Simulation summary

According to ωB97M-V//ωB97X-D3(BJ), gaseous HfMe(NMe2) (name: (dimethylamido)(methyl)hafnium) (remark: the spin-orbit correction may lower a closed shell slightly too much) has a Hf 6s AO contribution to the ionized MO (vertical ionization) of 54 %, a Hf 5d AO contribution to the ionized MO (vertical ionization) of 37 %, a hole-orbital weight outside the occupied free-atom shells (vertical ionization) of 5 % and a √⟨r²⟩ of the orbital emptied upon vertical ionization of 1.9 Å.